First-principles data

With r2SCAN+rVV10, we obtain for a free-standing (011) film of 8 cation layers cut from monoclinic (P21/c) Hf0.5Zr0.5O2 (Hf and Zr in alternate planes, with 1 × (O added as a peroxide) on each face per 38 Å² cell) (remark: not checked against measurements) an effective coordination number (ECoN) of cation layer 1 from the higher-vacuum-level surface of 5.6, an effective coordination number (ECoN) of cation layer 2 from the higher-vacuum-level surface of 6.4, an effective coordination number (ECoN) of cation layer 3 from the higher-vacuum-level surface of 6.8, an effective coordination number (ECoN) of cation layer 4 from the higher-vacuum-level surface of 6.7, an effective coordination number (ECoN) of cation layer 5 from the higher-vacuum-level surface of 6.8 and an effective coordination number (ECoN) of cation layer 6 from the higher-vacuum-level surface of 6.8.

Calculations on an isolated Al2O3(010) slab of 7 cation layers built from the θ phase (C2/m) (indexed on a 11.8 × 2.9 × 5.6 Å cell, bare) with r2SCAN+rVV10 (remark: not checked against measurements) yield an effective co-ordination number of cation layer 1, counting inwards from each face and averaging the two of 4.2.

With r2SCAN+rVV10, we obtain for a free-standing (110) film of 6 cation layers cut from rutile (P42/mnm) GeO2 (2×1 cell, bare) (remark: not checked against measurements) an effective co-ordination number of cation layer 1, counting inwards from each face and averaging the two of 5.3, an effective co-ordination number of cation layer 2, counting inwards from each face and averaging the two of 6.0 and an effective co-ordination number of cation layer 3, counting inwards from each face and averaging the two of 6.0.

Calculations on an isolated AlN(110) slab of 10 cation planes built from the B1 (Fm-3m) phase (2×2 cell, with 2 H2O taken up on each face per 46 Å² cell) with r2SCAN+rVV10 (remark: not checked against measurements) yield an effective co-ordination number of cation layer 1, counting inwards from each face and averaging the two of 4.8, an effective co-ordination number of cation layer 2, counting inwards from each face and averaging the two of 5.8, an effective co-ordination number of cation layer 3, counting inwards from each face and averaging the two of 5.9, an effective co-ordination number of cation layer 4, counting inwards from each face and averaging the two of 6.0 and an effective co-ordination number of cation layer 5, counting inwards from each face and averaging the two of 6.0.